{"formula": "Y3IrNi2Al3", "sg": "P-62m, hexagonal", "case": "(10-10) surface, 18.1-Å-thick slab", "xc": "r2SCAN+rVV10", "density of states within about 0.2 eV of the Fermi level [states/eV per atom]": 0.820}
{"formula": "Nb2TiSe6", "sg": "C2/m", "case": "sheet, 1 layer", "xc": "rVV10", "density of states within about 0.2 eV of the Fermi level [states/eV per atom]": 0.665}
{"formula": "Cs2BiF6", "sg": "P-3m1, trigonal", "case": "(10-10) surface, 22.4-Å-thick slab", "xc": "DFT-HSE06", "remark": "doubtful: the average over energy may be far from the value at the Fermi level itself, and can even change the other way", "density of states within about 0.2 eV of the Fermi level [states/eV per atom]": 0.531}
{"formula": "ScZrSnC", "sg": "P63mc, hexagonal", "xc": "EV93", "density of states within about 0.2 eV of the Fermi level [states/eV per atom]": 0.275}
{"formula": "CoSeS", "sg": "P213, cubic", "case": "(001) surface, 11.1-Å-thick slab", "xc": "DFT-PBEsol", "density of states within about 0.2 eV of the Fermi level [states/eV per atom]": 0.586}
{"formula": "MnAu3", "sg": "I4/mmm, tetragonal", "case": "(100) surface, 4.0-Å-thick slab", "xc": "BEEF-vdW", "density of states within about 0.2 eV of the Fermi level [states/eV per atom]": 0.401, "spin polarisation near the Fermi level [%]": -20.97, "largest spin moment on one atom [μB]": 4.147}
{"formula": "RuIrCuAl", "sg": "P4mm, tetragonal", "case": "(110) surface, 10.1-Å-thick slab", "xc": "HISS+SOC", "density of states within about 0.2 eV of the Fermi level [states/eV per atom]": 0.379}
{"formula": "EuCuGa3", "sg": "I4mm, tetragonal", "case": "(100) surface, 8.4-Å-thick slab", "xc": "HISS", "remark": "not the ground state; doubtful", "density of states within about 0.2 eV of the Fermi level [states/eV per atom]": 0.421, "spin polarisation near the Fermi level [%]": 19.48}
{"formula": "BaAu3Ge", "sg": "I4mm, tetragonal", "xc": "AM05", "density of states within about 0.2 eV of the Fermi level [states/eV per atom]": 0.421}
{"formula": "Sr4S3", "sg": "R-3m, rhombohedral", "xc": "MS0", "density of states within about 0.2 eV of the Fermi level [states/eV per atom]": 0.149}
{"formula": "Hf2ZrC2N", "sg": "P-3m1, trigonal", "case": "(11-20) surface, 4.9-Å-thick slab", "xc": "DFT-HSE06", "density of states within about 0.2 eV of the Fermi level [states/eV per atom]": 0.319}
{"formula": "Mg3PdZn", "case": "(110) thin film, with a thickness of about 9 Å, orientation given in the ordered crystal's own axes", "xc": "DFT-HSE06", "density of states within about 0.2 eV of the Fermi level [states/eV per atom]": 0.318}
{"formula": "Hf2ZrVN4", "sg": "R3m, rhombohedral", "case": "(11-20) surface, 7.9-Å-thick slab", "xc": "r2SCAN+SOC", "density of states within about 0.2 eV of the Fermi level [states/eV per atom]": 0.509}
{"formula": "LaTiPt2Zn", "sg": "I-4m2", "xc": "DFT-PBEsol", "density of states within about 0.2 eV of the Fermi level [states/eV per atom]": 1.059, "shear modulus (Hill average) [GPa]": 15.92, "Young's modulus (Hill average) [GPa]": 45.88, "elastic constant C11 [GPa]": 135.1, "elastic constant C12 [GPa]": 128.8, "elastic constant C13 [GPa]": 113.9}
{"formula": "MgRh4Ge6", "sg": "I-42m, tetragonal", "case": "(001) surface, 13.6-Å-thick slab", "xc": "optPBE-vdW", "density of states within about 0.2 eV of the Fermi level [states/eV per atom]": 0.350}
{"formula": "KRuO3", "sg": "R-3m, rhombohedral", "case": "(10-11) surface, 13.4-Å-thick slab", "xc": "DFT-r2SCAN", "density of states within about 0.2 eV of the Fermi level [states/eV per atom]": 0.484}
{"formula": "Hf2IrSi2", "sg": "Immm, orthorhombic", "case": "(100) surface, 5.6-Å-thick slab", "xc": "r2SCAN+SOC", "density of states within about 0.2 eV of the Fermi level [states/eV per atom]": 0.617}
{"formula": "CaZnAl", "sg": "Imm2, orthorhombic", "case": "(100) surface, 4.5-Å-thick slab", "xc": "EV93", "remark": "doubtful", "density of states within about 0.2 eV of the Fermi level [states/eV per atom]": 0.597}
{"formula": "RuB", "case": "(11-20) film, about 7 Å thick, with Os for the outermost Ru", "xc": "DFT (LDA)", "density of states within about 0.2 eV of the Fermi level [states/eV per atom]": 0.628}
{"formula": "CuGeP2", "sg": "I-42d, tetragonal", "case": "(110) surface, 3.7-Å-thick slab", "xc": "optB88-vdW", "density of states within about 0.2 eV of the Fermi level [states/eV per atom]": 0.676}
{"formula": "Hf2C", "sg": "R-3m, rhombohedral", "case": "(11-20) surface, 6.5-Å-thick slab", "xc": "WC", "remark": "doubtful: the average over energy may be far from the value at the Fermi level itself, and can even change the other way", "density of states within about 0.2 eV of the Fermi level [states/eV per atom]": 0.897}
{"formula": "NbNi3", "sg": "Pmmn", "case": "(001) surface, 13.5 Å film", "xc": "DFT-HSE06", "density of states within about 0.2 eV of the Fermi level [states/eV per atom]": 0.385}
{"formula": "CaMgAu2", "sg": "R-3m, rhombohedral", "case": "(11-20) surface, 7.0-Å-thick slab", "xc": "BLYP", "density of states within about 0.2 eV of the Fermi level [states/eV per atom]": 0.382}
{"formula": "HfTiAuCu", "sg": "P4mm", "case": "(110) surface, 4.6 Å film", "xc": "r2SCAN+SOC", "remark": "doubtful", "density of states within about 0.2 eV of the Fermi level [states/eV per atom]": 1.010}
{"formula": "W3Mo", "sg": "I4/mmm, tetragonal", "case": "(100) surface, 8.9-Å-thick slab", "xc": "DFT-HSE06", "density of states within about 0.2 eV of the Fermi level [states/eV per atom]": 0.583}
{"formula": "HfTi2Sb", "sg": "Cmcm, orthorhombic", "case": "(001) surface, 5.9-Å-thick slab", "xc": "MS-PBEl", "density of states within about 0.2 eV of the Fermi level [states/eV per atom]": 1.344}
{"formula": "VHfTaC3", "sg": "I4mm, tetragonal", "case": "(100) surface, 9.4-Å-thick slab", "xc": "mBEEF", "density of states within about 0.2 eV of the Fermi level [states/eV per atom]": 0.346}
{"formula": "NbS2", "sg": "P-6m2, hexagonal", "case": "nanosheet, 2-layer", "xc": "HSE06+D3(BJ)", "density of states within about 0.2 eV of the Fermi level [states/eV per atom]": 0.750}
{"formula": "TaVRuAl", "sg": "F-43m, cubic", "case": "(110) surface, 6.6-Å-thick slab", "xc": "v2-sregTM", "density of states within about 0.2 eV of the Fermi level [states/eV per atom]": 0.821, "spin polarisation near the Fermi level [%]": 29.12, "largest spin moment on one atom [μB]": 1.976}
{"formula": "NbRhCoGa", "sg": "F-43m, cubic", "case": "(110) surface, 8.6-Å-thick slab", "xc": "DFT-PBEsol", "density of states within about 0.2 eV of the Fermi level [states/eV per atom]": 0.840, "spin polarisation near the Fermi level [%]": 2.42, "largest spin moment on one atom [μB]": 0.384}
{"formula": "Sc3Rh4Zn", "sg": "R-3m, rhombohedral", "case": "(10-10) surface, 6.4-Å-thick slab", "xc": "DFT-r2SCAN", "density of states within about 0.2 eV of the Fermi level [states/eV per atom]": 0.441}
{"formula": "Sn4S5", "sg": "I4/m", "case": "(001) surface, 8.3 Å film", "xc": "DFT-HSE06", "density of states within about 0.2 eV of the Fermi level [states/eV per atom]": 0.341}